crystal; theory; remark; result
In0.34Mg0.3Zn0.25Ga0.11O1.225 glass; r²SCAN+rVV10; "a learned potential made the glass; this method failed its lab check; its conductivities tend to be low"; "harmonic (Allen-Feldman) thermal conductivity at 100 K 0.438 W/m·K; harmonic (Allen-Feldman) thermal conductivity at 150 K 0.589 W/m·K; harmonic (Allen-Feldman) thermal conductivity at 200 K 0.695 W/m·K; harmonic (Allen-Feldman) thermal conductivity at 250 K 0.768 W/m·K; harmonic (Allen-Feldman) thermal conductivity at 400 K 0.877 W/m·K; harmonic (Allen-Feldman) thermal conductivity at 500 K 0.909 W/m·K"
Ta0.51Te0.49O2.255 glass; r²SCAN+rVV10; "a learned potential made the glass; this method failed its lab check; its conductivities tend to be low"; harmonic (Allen-Feldman) thermal conductivity at 600 K 0.665 W/m·K